With r2SCAN meta-GGA, we obtain for Pd$_{2}$SrAsP$_{3}$ (space group Imm2, #44) ((010) biaxial strain, ε$_{∥}$ = +1.6%, ε$_{⊥}$ = 0) an average nearest-neighbor distance ⟨d$_{NN}$⟩ of 2.431 angstrom, a shortest bond length from As to its first coordination sphere of 2.309 angstrom and a d$_{max}$ from As to its first coordination shell of 2.552 angstrom. Calculations on Au$_{5}$PS$_{4}$Cl$_{2}$ (space group Cm, #8) with DFT (PBEsol) (remark: doubtful) yield an average nearest-neighbor distance ⟨d$_{NN}$⟩ of 2.214 angstrom, an a-axis lattice constant of 6.463 angstrom and a lattice parameter b of 11.03 angstrom. With HSE06 hybrid DFT, we obtain for MgNa2SnS4 (space group P-42m) (on the lattice of MgAg2SnS4) an average nearest-neighbor distance ⟨d$_{NN}$⟩ of 2.441 angstrom and an average nearest-neighbor distance at the 4-coordinate Na site of 2.606 angstrom. With r2SCAN meta-GGA, we obtain for AlPt$_{2}$Ti (space group P4/mmm, #123) (in the unit cell of TiCu$_{2}$Al) an average nearest-neighbor distance ⟨d$_{NN}$⟩ of 2.572 angstrom and an average nearest-neighbor distance at the 13-coordinate Pt site of 2.723 angstrom. With r2SCAN meta-GGA, we obtain for SnO2 (space group Pnma) (on the lattice of PbO2) an average nearest-neighbor distance ⟨d$_{NN}$⟩ of 2.107 angstrom and an average nearest-neighbor distance at the 7-coordinate Sn site of 2.216 angstrom. With r2SCAN meta-GGA, we obtain for MoBO4 (space group I-4) (on the lattice of CrBO4) an average nearest-neighbor distance ⟨d$_{NN}$⟩ of 1.523 angstrom and an average nearest-neighbor distance at the 4-coordinate Mo site of 1.826 angstrom. With HSE06 hybrid DFT, we obtain for ZnSiCl$_{6}$ (space group R-3, #148) (in the unit cell of CdSiCl$_{6}$) an average nearest-neighbor distance ⟨d$_{NN}$⟩ of 2.274 angstrom and an average nearest-neighbor distance at the 6-coordinate Zn site of 2.553 angstrom. With r2SCAN meta-GGA, we obtain for AlNb$_{3}$N$_{2}$ (space group P6$_{3}$/mmc, #194) ((0001) biaxial strain, ε$_{∥}$ = -3%, ε$_{⊥}$ = 0) an average nearest-neighbor distance ⟨d$_{NN}$⟩ of 2.260 angstrom, a shortest bond length from Nb to its first coordination sphere of 2.153 angstrom and a d$_{max}$ from Nb to its first coordination shell of 2.180 angstrom. Calculations on TiMnSb$_{2}$ (space group P-3m1, #164) (↑↑↓ spin order) with DFT (PBEsol) yield an average nearest-neighbor distance ⟨d$_{NN}$⟩ of 2.689 angstrom. Calculations on RhAuCu4 (space group Pmmm) (+3% biaxial strain in the (001) plane, other dimensions held) with r2SCAN meta-GGA yield an average nearest-neighbor distance ⟨d$_{NN}$⟩ of 2.622 angstrom, a shortest bond length from Au to its first coordination sphere of 2.720 angstrom and a d$_{max}$ from Au to its first coordination shell of 2.846 angstrom. With DFT (PBEsol), we obtain for Cu$_{7}$Co$_{2}$ (space group P-31m, #162) (in the unit cell of Co$_{2}$Pt$_{7}$) an average nearest-neighbor distance ⟨d$_{NN}$⟩ of 2.685 angstrom and an average nearest-neighbor distance at the 12-coordinate Cu site of 2.723 angstrom. With r2SCAN+rVV10, we obtain for Ga2B2N3Sb (space group P3m1) (on the lattice of Ga2B2N3As) an average nearest-neighbor distance ⟨d$_{NN}$⟩ of 1.887 angstrom and an average nearest-neighbor distance at the 3-coordinate Sb site of 2.148 angstrom.